{"formula": "TiN", "sg": "Fm-3m", "case": "vacancy-assisted Ni migration, substituting for Ti, as a complex with a vacant Ti site", "xc": "RPBE on r2SCAN geometries", "remark": "not checked against measurements; activation energies built on it missed their lab check", "peak energy of the highest impurity–vacancy exchange step, measured from the most strongly bound impurity–vacancy pair [eV]": 0.02}